Within PBE+D3(BJ), Bi₆PbTe₁₀ (space group R-3m) (ε_biax = -2.25% in the (0001) plane, all other strains zero) is found to have a mean distance to the nearest neighbour of 3.081 Å, a shortest distance from Te to its first shell of neighbours of 3.036 Å and a longest distance from Te to its first shell of neighbours of 3.204 Å.